Calculated properties

r2SCAN gives Co9Ta2Y (space group R-3m) a site moments (Y) of -0.21 μB.